Calculated properties

[PBEsol + Landauer transport] interstitial C in a bcc Mo Σ27 (1 -4 1)/(-11 -4 5) asymmetric GB with 35.4° misorientation, site ranked 28 of 67 from the most stable by a learned potential, 0.79 solute atoms per nm² (remark: the same calculation in r2SCAN missed its lab check on pure metals' clean boundaries): specific resistance added to the clean boundary's = 0.021 fΩ m², specific resistance = 0.929 fΩ m², mean electron reflection probability (incident from the (1 -4 1) grain) = 54.3 %, mean electron reflection probability (incident from the (-11 -4 5) grain) = 53.6 %, Landauer conductance per area = 0.5804 ×10¹⁵ S/m²
[PBEsol + Landauer transport] Cl in the asymmetric (10 -6 -4 1)/(8 -6 -2 -9) boundary of a 70°-misoriented hcp Ru bicrystal, lowest arrangement found, 3.97 solute atoms per nm² (remark: the same calculation in r2SCAN missed its lab check on pure metals' clean boundaries; the solute changed the boundary's structure): specific resistance added to the clean boundary's = 0.228 fΩ m², specific resistance = 0.991 fΩ m², mean electron reflection probability (incident from the (10 -6 -4 1) grain) = 58.4 %, mean electron reflection probability (incident from the (8 -6 -2 -9) grain) = 63.4 %, Landauer conductance per area = 0.6144 ×10¹⁵ S/m²
[LAK + Landauer transport] S segregated to the Σ11 (113)[1-10] symmetric tilt GB in face-centred cubic Rh, interstitial, 1.19 solute atoms per nm² (remark: the same calculation in r2SCAN missed its lab check on pure metals' clean boundaries; may not be converged): specific resistance added to the clean boundary's = 0.041 fΩ m², specific resistance = 0.227 fΩ m², mean electron reflection probability = 35.1 %, Landauer conductance per area = 1.541 ×10¹⁵ S/m²
[r²SCAN + Landauer transport] Co at the Σ5 [001] symmetric tilt grain boundary with (310) boundary plane in fcc Cu, substituting for Cu, 4.95 solute atoms per nm² (remark: this method missed its lab check on pure metals' clean boundaries; the functionals differ widely on the added resistance; what a magnetic solute adds depends strongly on the functional): specific resistance added to the clean boundary's = 0.029 fΩ m², specific resistance = 0.182 fΩ m², mean electron reflection probability = 17.2 %, Landauer conductance per area = 0.9468 ×10¹⁵ S/m²